{"formula": "C8H6Se2", "sg": "No. 14", "case": "under an applied pressure of 3 GPa", "xc": "rVV10", "remark": "without LO-TO splitting", "top zone-centre optical mode [cm-1]": 3181}
{"formula": "Mn6IrCo", "sg": "No. 123", "xc": "MACE-MPA-0 (machine-learned potential)", "remark": "without LO-TO splitting", "top zone-centre optical mode [cm-1]": 211}